First-principles data

rev-vdW-DF2 gives the band of the bend of OH bonded to Si (mixed with the Si-O stretch of OH bonded to Si; motion of the slab's own bonds; 3 modes per cell) at the reacting site after the step Ga-O-H* + HfCl4 → Ga-O-HfCl3* + HCl (earlier: GaMe3 binds at O-H and loses Me as CH4, then H2O replaces the grafted group's Me with OH, releasing CH4 (twice)) on α-cristobalite SiO2(101) with a single-silanol density of 4.9 nm⁻² (1.6 nm² cell) (remark: such values missed their lab check in r2SCAN+rVV10; the product may have lower forms) a harmonic band position averaged over modes with intensities as weights of 867 cm-1. RPBE//r2SCAN+rVV10 predicts that the ligand transfer O* + NbCl5 → O-NbCl4* + Cl*, which hands Cl to a top Ga atom (originally bonded to 3 O) on β-Ga2O3 (010), clean surface (1.37 nm² cell) (remark: not checked against measurements; a barrierless path may exist; a higher saddle may lie on the way; the surface is metastable, as it has a lower form) has a ΔE‡ relative to the adsorbed state of 0.06 eV and an E_TS − E_separated reactants of -1.34 eV. optB88-vdW//rev-vdW-DF2 predicts that Cl* on Al-terminated Ni2Al3(10-11) (* = surface-bound atom) (remark: the same calculation in rev-vdW-DF2 missed its lab check) has an E_ads (negative if bound) of -4.35 eV and a formation energy relative to HCl(g) and H2(g) of -2.15 eV. r²SCAN predicts that Bi at the bcc Mo Σ9 (114)[1-10] symmetric tilt GB (substituting on the most open Mo site, one solute atom per 0.84 nm²) (remark: this method missed its lab check) has an impurity segregation energy with respect to the substitutional position in bulk Mo (negative = attractive) of -1.97 eV. PBEsol on HSE06 geometries predicts that the Mg-W pair (Mg_Zn–W_In) in monoclinic Ga1 In1 O4 Zn1 (P2/m, monoclinic) (Ga and Zn ordered in rows, charge +1, spin 1, on the In site with 6 O at a mean 2.19 Å, about C1 symmetry, nucleus: In with 6 O at 2.14 to 2.23 Å, 3.34 Å from the atom with the most spin) (remark: sensitive to the k-mesh; the isotropic part lacks core polarization) has an indium-115 isotropic HFC constant of 397 MHz and an anisotropic ¹¹⁵In hyperfine interaction constant b (A∥ = a + 2b) of 2.77 MHz. r²SCAN predicts that the Be-Sn pair (Be_In–Sn_In) in zinc-blende InP (F-43m, cubic) (charge 0, Cs symmetry, local vibrational mode: the 3rd highest of 6) has a harmonic frequency of 409 cm-1 and a harmonic wavenumber for a supercell of 64 lattice sites with single-k-point sampling of 413 cm-1. HSE06 gives C on Si's site near the interface of nitrided SiO2 on the polar faces of 4H-SiC (3.9 Å into the 4H-SiC from interface 2, the C face, (000-1), of 4H-SiC against nitrided SiO2, at a site bonded to 4 C) (remark: one site in one model; one charge is only metastable; this method missed its lab check; includes rebonding) an optical transition level for charge -1 → 0 above E_V of 4H-SiC of 2.19 eV, a relaxation energy after the vertical transition from charge -1 to 0 of 1.52 eV and a mass-weighted structural difference between the equilibrium geometries in charge states 0 and -1 of 2.8 amu^½ Å. HSE06 ΔSCF on r2SCAN+rVV10 geometries predicts that an N atom (in C5H16NSi2; bonded to H and 2 Si, and to Al of the surface) of reacted SiMe3(NHSiMe3) (split into C5H16NSi2 (on Al and N) and CH3 (on Al)) on clean (10-10) surface of AlN (coverage 0.59 per nm²) (remark: its lab check passed, but had no case like this; other products may be lower) has a N 1s binding energy (referenced to the vacuum level of the adsorbate-free surface, calibrated to one measured line) of 404.01 eV and a N 1s relative binding energy (substrate line set to zero) of 2.89 eV. LAK with a full core hole on r2SCAN geometries predicts that an O atom (neighbours Zn at 1.94 Å (which has 4 O), Zn at 1.97 Å (3 O), Zn at 2.07 Å (4 O), Zn at 2.17 Å (5 O); 2.73 Å from the defect) at an O vacancy (charge +2; the missing O was bonded to 1 In and 3 Zn; nearest metals Zn at 2.0 Å, Zn at 2.2 Å, In at 2.4 Å, Zn at 2.7 Å and Zn at 3.3 Å) in non-crystalline In-Zn oxide of metal composition In:Zn = 1:2 (1 eV broadening, energy scale calibrated to ZnO's measured peak) (remark: not checked against measurements; a learned potential made the glass; includes a lasting rearrangement of the glass) has an absolute height of the 1st of 3 peaks in the oxygen K-edge absorption spectrum of 0.84 Mb, a σ_peak (O K-edge, 2nd of 3 peaks) of 0.56 Mb and an O K-edge NEXAFS cross section at the 3rd of 3 maxima of 0.77 Mb. harmonic transition-state theory on RPBE//rev-vdW-DF2 gives the reaction Rh(C2H4)2(Cp)* → Rh(C2H4)(Cp)* + C2H4* on Rh(211) precovered with 1.7 (Cp) per nm² (1.78 nm² cell) (remark: the layer rearranges into a higher form than its reference, and a lower one may exist; the search may have missed a lower arrangement of the layer; may be too fast, as any rise to the separated fragments isn't counted) a log10 of the unblocked reaction probability per gas-surface encounter at 300 °C (no blocking by the layer) of -14.3. harmonic transition-state theory on RPBE//rev-vdW-DF2 gives the dissociation of adsorbed COOH into adsorbed COH and O on Ir(100) a log10 k_f(200 °C) in s⁻¹ of 2.6, a log10 k_f(300 °C) in s⁻¹ of 4.4, a log10 k_f(400 °C) in s⁻¹ of 5.6 and a log10 of the reverse rate constant in s⁻¹ at 300 °C, per site at unit coverages of 6.5. PBEsol on HSE06 geometries gives the La-vacancy pair (La_Zr–v_O) in monoclinic ZrO2 (P2_1/c, monoclinic) (charge -2, spin 1/2, on the O site with 3 Zr at a mean 2.09 Å, about C1 symmetry, nucleus: Zr with 7 O at 2.06 to 2.26 Å, 3.55 Å from the atom with the most spin) (remark: hardly checked against measurements for such a metal; the orbital term is left out, and may be large; the isotropic part lacks core polarization) a ⁹¹Zr anisotropic hyperfine coupling constant b (A∥ = a + 2b) of -0.66 MHz. RPBE//rev-vdW-DF2 predicts that adsorbed SiH3CH3 splitting into adsorbed CH3 and adsorbed SiH3 on the Si-terminated (111) facet of NiSi2, precovered with 1.7 PF3 nm⁻² (1.15 nm² cell) (remark: an adsorbed state may be short-lived) has a reverse reaction barrier with respect to separately adsorbed products of 2.73 eV. r2SCAN+rVV10 predicts that CuLaP2S6 (monolayer, CuInP2S6-type) (lowest form kept from a search in a 2×1 cell, on the polar form's lattice, space group P1) (remark: not checked against measurements; only roughly relaxed, and may have returned to the polar or another known form) has an energy difference ΔE vs. the polar structure of -167.00 meV per 10-atom cell, a magnitude of the potential step across it of 0.02 V and a thickness t between the top and bottom planes of atoms of 4.20 Å. r²SCAN predicts that the F-H pair (F_S–H_i) in 2H-MoS2 (2H polytype, at the measured lattice, charge -1, Cs symmetry, atom: the defect's F, with 1 H and 1 Mo as neighbours) has a largest principal self-force constant with all other atoms frozen of 10.6 eV/Å², a middle eigenvalue of the on-site force-constant matrix with all other atoms held fixed of 5.33 eV/Å² and a smallest eigenvalue of the on-site force-constant matrix with all other atoms held fixed of 2.31 eV/Å². transition-state theory with Eckart tunneling on PW6B95-D3(BJ)//ωB97X-D3(BJ) gives the gas-phase protolysis Ga(CH3)3 + (CH3)3CNH2 → Ga((CH3)3CNH)(CH3)2 + CH4 (remark: the same calculation in ωB97M-V missed its lab check on rates) a log10 k_HPL at 100 °C (k in cm³/molecule/s) of -23.6, a log10 k_HPL at 200 °C (k in cm³/molecule/s) of -22.0, a log10 k_HPL at 300 °C (k in cm³/molecule/s) of -20.8 and a log10 k_HPL at 400 °C (k in cm³/molecule/s) of -19.9. PBEsol on HSE06 geometries predicts that a Ge dangling bond (backed by two Ge and one O) (charge 0; spin moment 1 μB; 0.8 Å into the Ge from the interface; nearest its centre are Ge at 0.0 Å, O at 1.8 Å and Ge at 2.5 Å) in a stack of GeO2 on (001) germanium (remark: atoms' shifts narrowly missed their lab check; one small model of the interface) has a defect-induced Ge 2p core-level binding-energy shift without final-state effects, for an individual atom 0.0 Å from the defect centre of -0.02 eV, a defect-induced O 1s core-level binding-energy shift without final-state effects, for an individual atom 1.8 Å from the defect centre of 0.11 eV, a defect-induced ΔE_B(Ge 2p) (initial state, one atom 2.5 Å from the defect center, lower of 2 distinct values there) of -0.07 eV, a change in Ge 2p binding energy on introducing the defect (initial-state model, single atom, higher in value of 2 kinds of site 2.5 Å from the defect centre) of 0.01 eV, a defect-induced O 1s core-level binding-energy shift without final-state effects, for an individual atom 3.1 Å from the defect centre of 0.11 eV and a defect-induced O 1s core-level binding-energy shift without final-state effects, for an individual atom 3.2 Å from the defect centre of 0.11 eV. LAK on r2SCAN geometries gives an O atom (bonded to 3 Ga; 2.41 Å from the defect) at an O vacancy holding one H (charge -1; as H on metal; the missing O was bonded to 3 Ga; nearest metals Ga at 1.5 Å, Ga at 1.5 Å, Ga at 1.8 Å, Ga at 3.3 Å and Ga at 3.5 Å) in non-crystalline Ga-Zn oxide of metal composition Ga:Zn = 5:1 (remark: such values missed their lab check; a learned potential made the glass; metals trap two of the electrons) a ¹⁷O quadrupolar coupling constant C_Q of 5.86 MHz. rev-vdW-DF2//r2SCAN+rVV10 gives the etch step (*NH)2(*O)Si(OH) + HF(g) + HF(g) → (*NH)2SiF(OH) + *OH + HF(g) (HF breaking the Si-O back bond, with a second HF as the proton's relay) on amorphous Si2N2O with 1.7 NH2, 3.4 OH and 3.4 NH per nm² (at the Si that starts bonded to O at 1.62, O at 1.66, N at 1.70 and N at 1.73 Å, whose 1.66 Å bond breaks, 1.18 nm² cell) (remark: r2SCAN+rVV10 missed its lab check on barriers; a higher saddle may lie on the way; a lower path may exist; its edge-sharing tetrahedra may be unusually reactive; one patch of a glass that a learned potential made; one site of one small amorphous model; the surface is metastable, as it has a lower form) an intrinsic activation barrier (referenced to the adsorbed reactants) of 2.61 eV, an energy of the transition state with respect to the infinitely separated reactants of 0.91 eV and an energy barrier for the back reaction from the adsorbed product complex of 1.92 eV. HSE06 gives substitutional N on an O site near the amorphous HfO2/amorphous InGa3Zn2O8 interface (1.1 Å into the amorphous HfO2 from interface 1, at a site bonded to 3 Hf) (remark: one site in one model; includes a wider rearrangement of the stack; not converged with the cell's size; this method missed its lab check) a thermodynamic transition level ε(+5/+4) relative to the valence band maximum of amorphous InGa3Zn2O8 of 2.11 eV, a CTL (+5/+4) depth below the a-InGa3Zn2O8 CBM of 0.75 eV, a thermodynamic transition level ε(+5/+4) relative to the valence band maximum of amorphous HfO2 of 1.56 eV, a CTL (+5/+4) depth below the a-HfO2 CBM of 4.00 eV, a thermodynamic transition level ε(+4/-1) relative to the valence band maximum of amorphous InGa3Zn2O8 of 2.51 eV and a CTL (+4/-1) depth below the a-InGa3Zn2O8 CBM of 0.35 eV. r²SCAN gives an O atom (bonded to 4 In; to 3 In without the defect; 2.72 Å from the defect) at an O vacancy with one H 3.3 Å away (charge -1; as H on metal; the missing O was bonded to 3 In; the metals nearest to the vacant site are In at 1.4 Å, In at 1.9 Å, In at 2.3 Å, In at 3.1 Å and In at 3.8 Å) in In2O3 in the amorphous state (remark: such values missed their lab check; a learned potential made the glass; metals trap two of the electrons, and in HSE06 such forms are almost never as stable as charge +1) a ¹⁷O quadrupolar coupling constant C_Q of 3.72 MHz and a η (EFG) of 0.52. r2SCAN on HSE06 geometries gives Ti on Hf's site next to interstitial H in HfZrO4 (Pc) (polar orthorhombic phase, Hf and Zr in alternate (001) planes, charge 0, spin 1/2, about C1 symmetry, nucleus: O with 1 Ti at 2.08 Å, 2 Zr at 2.13 to 2.24 Å and 1 Hf at 2.21 Å, 2.08 Å from the atom with the most spin) an e²qQ/h for ¹⁷O of -0.83 MHz and a net spin within the atom's Voronoi cell of 0.017 electrons. r²SCAN predicts that a Zn atom (bonded to 4 O at 1.92 to 2.02 Å) (the lower in coupling of 2 such) in non-crystalline Ga-Zn oxide of metal composition Ga:Zn = 1:5 (defect-free, quenched sample 5) (remark: such values missed their lab check; a learned potential made the glass) has a ⁶⁷Zn C_Q of -20.2 MHz and a η (EFG) of 0.56. PBEsol ΔSCF on r2SCAN geometries predicts that the Al-Na pair (Al_Mg–Na_Mg) in rock-salt MgO (charge 0, atom: Al with 6 O at 1.94 to 2.01 Å, part of the defect) (remark: such values missed their lab check, which had only other elements) has an Al 2p XPS chemical shift vs. Al on the Mg site (q = +1) of -0.41 eV. r²SCAN predicts that amorphous WSi2 with one W atom replaced by V (mean over sites) (remark: a learned potential made the glass) has a Bader partial charge of vanadium of 0.88 e, a Bader atomic volume of V of 10.0 Å³, a m_V of 0 μ_B and a minimum interatomic distance to V of 2.40 Å. DD-RSH-CAM gives a Fe substitutional on Pb (Fe_Pb) in tetragonal perovskite PbTiO3 (remark: less sure for a partly filled d or f shell; this method missed its lab check) a (1+/0) thermodynamic transition level above the valence band edge of 1.61 eV, a donor ionization energy (1+/0) of 2.25 eV, a (0/2−) thermodynamic transition level above the valence band edge of 2.99 eV and a (0/2−) thermodynamic transition level below the conduction band edge of 0.87 eV. r2SCAN+rVV10 predicts that Y-doped monoclinic ZrO2 (P21/c) with Y on 12.5% of cation sites and charge-compensating vacancies on 3.12% of O sites (clamped to the polar phase's (111) plane at +2% biaxial strain, in its own lowest orientation, one quasi-random Zr28Y4O62 cell) (remark: not checked against measurements; the polar phase is strongly distorted; a more distorted form of the stress-free polar phase is lower) has a ΔE vs. polar Pca21 film of -8.3 meV per formula unit. r²SCAN gives a Ge dangling bond (Ge_3≡Ge•) with added F near the SiO2/Ge(001) interface (1.0 Å into the Ge from interface 2) (remark: one site in one model; the site was built around H, so may be tight; a lower structure may be missing; not checked against measurements) an E(products) − E(reactants) for passivation by atom exchange with molecular F2, with ε_F at germanium midgap of -3.26 eV and a HF passivation energy E_pass with 1/2 H2 evolved (E_F = E_v + E_g/2 of Ge, exothermic if negative) of -0.45 eV. r²SCAN predicts that an In atom (bonded to 6 O at 2.07 to 2.43 Å) in non-crystalline In-Zn oxide of metal composition In:Zn = 5:1 (defect-free, quenched sample 4) (remark: such values missed their lab check, which had only other elements; a learned potential made the glass) has a ¹¹⁵In C_Q of 183 MHz and a η (EFG) of 0.63. PBEsol predicts that wurtzite ZnO with Na on 16.7% of the cation sites and Y on 16.7% of the cation sites (stress-free, one quasi-random Zn32Na8Y8O48 cell, single domain) (remark: not checked against measurements) has a piezoelectric stress constant e31 of -0.34 C/m2, a piezoelectric stress constant e15 of -0.32 C/m2 and a piezoelectric modulus e31,f of a laterally clamped film of -1.55 C/m2. ωB97M-V//ωB97X-D3(BJ) gives the gas-phase dissociative electron attachment e⁻ + Nb(tBu)Cl4 → Nb(tBu)Cl3 + Cl⁻ (remark: not checked against measurements) a 0 K thermochemical threshold energy of -0.81 eV. optB88-vdW//rev-vdW-DF2 predicts that the reaction AlCl3* → AlCl2* + Cl* on Al-terminated γ-TiAl(110) precovered with 6.6 I per nm² (1.37 nm² cell) (remark: the same calculation in rev-vdW-DF2 missed its lab check on clean surfaces' barriers; the barrier may be far too high, as the path may not begin at the reactant's lowest pose; the surface itself rearranges; may include a further rebuilding of the surface; any barrier to entering the layer is left out) has an apparent activation barrier, referenced to the gas-phase reactant of 0.05 eV.